HSE06 gives S4 Se1 Zn5 (I4̄m2, No. 119) a calculated E_gap of 3.1 eV. SOGGA predicts that a (100)-oriented slab of tin telluride SnTe₅ (≈11-Å-thick layer) has an electron work function of 4.9 eV. HSE06 gives the (110) face of intermetallic FeRhCoGa (F4̄3m, No. 216) (4.1 Å thin film) a density of states within about 0.2 eV of the Fermi energy of 0.304 states/eV per atom and a largest local magnetic moment (spin contribution) of 3.482 Bohr magnetons. r2SCAN predicts that Rb substituting for Cs in CsZn4As3 (P4/mmm) (1 in 4) has a lattice constant a of 4.166 Å, a length of lattice vector c of 10.63 Å, a mean dopant-site bond length (CN = 20) of 4.022 Å and a ΔV/V (per-atom volumes) of -0.983 %. LDA gives the As_{P} defect in calcium copper phosphide CaCu₂P₂ (I4/mmm, No. 139) (on 1 of 18 sublattice sites) (remark: doubtful: it includes the strain energy of another functional's geometry) a substitution energy E_sub of 0.3 eV. LDA predicts that the V_{Sc}× defect (next to 5 Ga and 2 Ge) in scandium gallium germanide Sc₄Ga₃Ge (Pmm2, No. 25) (32-atom simulation cell, with respect to the elemental phases) (remark: doubtful: it includes the strain energy of another functional's geometry) has a ΔEf of 3.3 eV. HSE03 gives a (101̄0)-oriented slab of scandium manganese arsenide Sc₆MnAs₂ (approximately 12 Å thick, indexed in the ordered unit cell, with La on the outermost Sc sites) (remark: doubtful) an electron work function of 2.6 eV. r2SCAN gives the Auᵢ× defect in intermetallic CaPd₄Au₈ (C2/m, No. 12) (26-atom simulation cell, with respect to the elemental phases) a ΔEf of 1.3 eV. r²SCAN+rVV10 predicts that Ag4Cu (P4/mmm) has a density of states within about 0.2 eV of the Fermi energy of 0.267 states/eV per atom. r²SCAN+D3(BJ) predicts that Zn substituting for Ga in Ca5InGa2 (I4/mcm) (12.5% Zn) has a density of states within about 0.4 eV of the Fermi energy of 0.737 states/eV per atom. evGW@r²SCAN gives As5 Ga3 In3 P1 (Cm, No. 8) a calculated maximum gap around the Fermi energy of 0.805 eV and a calculated E_LUMO − E_HOMO of 0.805 eV. HSEsol gives Cd3 S2 Se3 Zn2 (R3m, No. 160) a conduction-band effective mass of 0.13 mₑ. SevenNet-0 (machine-learned potential) predicts that intermetallic La₂CoRh₃Pt₆ (C2/m, No. 12) (remark: not the ground state) has a cell volume per atom of 18 Å3/atom. HSE06@PBE predicts that a free-standing 2D crystal of Mo1 S7 Se1 W3 (Pm, No. 6) (N = 2 layers) has a calculated E_gap of 1.7 eV. HSE06 gives the (110) face of rubidium potassium chloride RbKCl₂ (Fm3̄m, No. 225) (5.4 Å thin film) a calculated E_gap of 5.4 eV. HSE06 predicts that the (112̄0) face of niobium chromium gallium carbide NbCrGaC (P6₃mc, No. 186) (7.5 Å thin film) (remark: doubtful: it includes the strain energy of another functional's geometry) has a surface formation energy of 1.7 J m-2. HISS predicts that a (112̄0)-oriented slab of iridium rhodium zinc silicide IrRhZn₄Si₂ (around 8 angstroms thick, outermost iridium swapped out for ruthenium) has a calculated E_gap of 0.0 eV. PBEsol predicts that intermetallic Sr₉LaPd₄In₂ (P1, No. 1) (short dopant–dopant distance) (remark: doubtful: the reference from which the result counts may be unsound) has a binding energy Eb of the defect pair (negative for attraction) of 0.049 eV. MACE-MPA-0 (machine-learned potential) predicts that intermetallic Rh₄Ni (R3̄m, No. 166) has a Voigt–Reuss–Hill shear modulus of 131.2 GPa, a modulus of elasticity (Hill average) of 337.9 GPa, a C11 of 468.1 GPa, a C12 of 181.1 GPa, a C13 of 154.3 GPa and a C33 of 467.7 GPa. PBEsol gives the (112̄0) face of cesium sodium cadmium antimonide CsNaCd₂Sb₂ (P3̄m1, No. 164) (4.8 Å thin film) a surface formation energy of 0.3 J m-2. vdW-DF3-opt1 predicts that intermetallic Ca₅Mg₄Y (P4/mmm, No. 123) has a density of states within about 0.2 eV of the Fermi energy of 1.202 states/eV per atom. r2SCAN gives the (112̄0) face of K1 O6 Ru1 Te1 (P312, No. 149) (5.2 Å thin film) (remark: not the ground state) a surface formation energy of 0.5 J m-2. PBEsol predicts that intermetallic TiZnBi (I4/mmm, No. 139) has a cell volume per atom of 20 Å3/atom. HSE06 predicts that the In_{Zn} defect in magnesium zinc rhodium oxide MgZnRhO₄ (Imma, No. 74) (on 1 of 4 sublattice sites) has a density of states within about 0.4 eV of the Fermi energy of 0.062 states/eV per atom, a near-EF spin polarization of -99.78 %, a total magnetic moment per cell of 3 Bohr magnetons and a largest local magnetic moment (spin contribution) of 0.596 Bohr magnetons. TASK gives the lead tin selenide Pb₃SnSe₄ (C2/m, No. 12) a calculated minimum direct energy gap of 0.991 eV. r²SCAN-L gives intermetallic NbCo₂Cu (Fm3̄m, No. 225) a density of states within about 0.2 eV of the Fermi energy of 0.374 states/eV per atom and a mean Fermi speed of 3.347 10⁵ m/s. PBEsol gives the (110) face of B2 ScPt (Pm3̄m, No. 221) (9.2 Å thin film) a density of states within about 0.2 eV of the Fermi energy of 0.458 states/eV per atom. r2SCAN gives Ag4 Hg2 O1 S1 Sn2 Te6 (Cm, No. 8) an alloy formation enthalpy from the Cm parent compounds Ag₂HgSnSTe₃ and Ag₂HgSnOTe₃ of 1.656 meV per atom. PET-OMat-S (machine-learned potential) gives the hafnium nickel silicide HfNiSi₂ (P4/nmm, No. 129) (remark: without LO-TO splitting) a top zone-centre optical mode of 378 1/cm. HSE06 gives the (100) surface of ScBiS3 (P21/m) (6.1 Å film) a calculated minimum direct energy gap of 2.530 eV. r2SCAN gives Cu2 Ge1 Se3 (Cmc2₁, No. 36) a threshold energy for strong absorption (10 per micrometer) of 1.020 eV, a R at 589 nm of 35.38 %, an index of refraction at 589 nm of 3.152, an optical extinction coefficient at a wavelength of 589 nm of 1.507, an index of refraction at 193 nm of 2.076 and an optical extinction coefficient at a wavelength of 193 nm of 1.622. optB88-vdW predicts that the Pb_{Sn} defect in Ca2 Ge1 Sn1 Te4 (P2/m, No. 10) (on 1 of 4 sublattice sites) (remark: doubtful: it includes the strain energy of another functional's geometry) has a substitution energy E_sub of -0.3 eV.